Calculated properties

Formula	System	Method	Remark	Result
breakup of surface-bound HCOOH into adsorbed HCO and OH fragments on the (0001) face of ruthenium already carrying 2.9 PF3 per square nanometer	simulation cell of 1.02 nm² in the surface plane	rev-vdW-DF2	this method missed its lab check on clean surfaces' barriers; any barrier to entering the layer is left out	transition-state energy referenced to the vapor-phase reactant -0.55 eV
reaction Rh(C2H4)2(Cp)* → Rh(C2H4)2* + (Cp)* on Rh(211) precovered with 7.3 CO per nm²	simulation cell of 1.78 nm² in the surface plane	RPBE//rev-vdW-DF2	only an estimate, as no saddle converged	transition-state energy referenced to the vapor-phase reactant 2.66 eV
dissociation of adsorbed MoO2Cl2 into adsorbed MoOCl2 and O on CO-precovered Mo(321) (7.2 CO per nm²)	simulation cell of 1.11 nm² in the surface plane	r²SCAN+rVV10//rev-vdW-DF2	the same calculation in rev-vdW-DF2 missed its lab check on clean surfaces' barriers; the layer rearranges into a higher form than its reference, and a lower one may exist	transition-state energy referenced to the vapor-phase reactant -4.27 eV; ΔΔE_TS (covered − clean, each vs. gas phase) 2.29 eV
dissociation of adsorbed CH3CH2OH into adsorbed CH3CHOH and H on the Ir(111) surface precovered with 1.9 MeCp ligands per nm²	simulation cell of 1.61 nm² in the surface plane	rev-vdW-DF2	this method missed its lab check on clean surfaces' barriers; any barrier to entering the layer is left out	transition-state energy referenced to the vapor-phase reactant 0.02 eV